r²SCAN run on cubic CHf (Fm-3m), interstitial Ga (Ga_i) diffusion (remark: not checked against measurements) finished: Em (3D) = 1.98 eV, highest saddle-point energy along the Ga diffusion path relative to bulk Ga = 8.86 eV
r²SCAN run on hexagonal Pd2Si (P-62m), interstitial Cd (Cd_i) diffusion (remark: not checked against measurements; the whole cell distorts, so it may depend on the cell's size; a lower path may be missing) finished: barrier to migration parallel to the (001) plane = 3.80 eV, upper-bound activation energy for migration in three dimensions = 3.99 eV, highest saddle-point energy along the Cd diffusion path relative to bulk Cd = 4.44 eV
r²SCAN run on cubic AlIr (Pm-3m), La diffusion via vacancies, occupying the Al lattice site, associated with a missing Al atom (remark: not checked against measurements; the ideal crystal is unstable in this method; an upper bound; activation energies built on it missed their lab check) finished: Em (3D) = 2.24 eV, peak energy of the highest impurity–vacancy exchange step, measured from the most strongly bound impurity–vacancy pair = 0.33 eV
PBEsol run on diffusion of the pair of substitutional Cl and a vacancy on Si sites along the (011) twin boundary in MnP-type NiSi (remark: not checked against measurements) finished: energy barrier to migration along [100] = 1.45 eV, energy barrier to migration along [01-1] = 1.43 eV, migration barrier along the easiest direction, referenced to bulk = -0.03 eV, migration barrier in the easiest direction minus the bulk's, plus the segregation energy = -0.43 eV
PBEsol run on diffusion of the Ir self-interstitial along the coincidence interface of IrAl(110) with O-terminated α-quartz SiO2(0001), 10:6 surface unit cells, twist angle 0°, in-plane strain in SiO2 of 1.4% and -0.6% (remark: the same calculation in r2SCAN missed its lab check; an idealized interface; metastable, as the host can rebuild around the defect) finished: energy barrier to migration along [001] = 1.64 eV, energy barrier to migration along [1-10] = 1.64 eV, migration barrier along the easiest direction, referenced to bulk = 1.03 eV, migration barrier in the easiest direction minus the bulk's, plus the segregation energy = -5.43 eV
PBEsol on r²SCAN geometries run on cubic AlRh (Pm-3m), Au diffusion via vacancies, occupying the Al lattice site, associated with a missing Al atom (remark: not checked against measurements; activation energies built on it missed their lab check) finished: Em (3D) = 2.70 eV, peak energy of the highest impurity–vacancy exchange step, measured from the most strongly bound impurity–vacancy pair = 2.70 eV
PBEsol on r²SCAN geometries run on cubic Ta (Im-3m), Fe diffusion via vacancies, occupying the Ta lattice site, associated with a missing Ta atom (remark: not checked against measurements) finished: Em (3D) = 1.64 eV, peak energy of the highest impurity–vacancy exchange step, measured from the most strongly bound impurity–vacancy pair = 1.64 eV, binding energy of the solute–vacancy pair (positive values mean binding) = 0.37 eV
r²SCAN run on cubic MgO (Fm-3m), interstitial Cr (Cr_i) diffusion, path: the lowest for long-range travel, charge +1 (remark: not checked against measurements) finished: migration energy barrier = 0.44 eV, migration volume ΔVm = ∂Em/∂P = 0.4 Å³
RPBE run on diffusion of the O interstitial or interstitialcy along the (10-12) twin boundary in WC-type TaN (remark: not checked against measurements) finished: energy barrier to migration along [1-210] = 1.32 eV, energy barrier to migration along [10-1-1] = 3.78 eV, migration barrier along the easiest direction, referenced to bulk = -2.44 eV, migration barrier in the easiest direction minus the bulk's, plus the segregation energy = -5.46 eV
optB86b-vdW on r²SCAN geometries run on Ta2AlC (P63/mmc), Y migration by the vacancy mechanism, starting from Y on Al's site and a vacancy of Al, whose lowest pair has Y moved to Ta's site (remark: not checked against measurements; an upper bound; activation energies built on it missed their lab check) finished: barrier to migration parallel to the (001) plane = 1.14 eV, peak energy of the highest impurity–vacancy exchange step, measured from the most strongly bound impurity–vacancy pair = 0.94 eV
r²SCAN run on cubic AlNi (Pm-3m), Ca diffusion via vacancies, Ca substituting for Ni together with an Ni vacancy as the initial state, whose lowest-energy solute-vacancy complex places Ca on an Al site (remark: not checked against measurements; an upper bound; activation energies built on it missed their lab check) finished: Em (3D) = 2.88 eV, peak energy of the highest impurity–vacancy exchange step, measured from the most strongly bound impurity–vacancy pair = 0.74 eV
RPBE run on diffusion of the F interstitial or interstitialcy along the Σ5 (310)[001] symmetric tilt grain boundary in rock-salt TiN (remark: not checked against measurements; may depend on the cell's width) finished: energy barrier to migration along [1-30] = 2.36 eV, migration barrier along the easiest direction, referenced to bulk = 1.04 eV, migration barrier in the easiest direction minus the bulk's, plus the segregation energy = -4.01 eV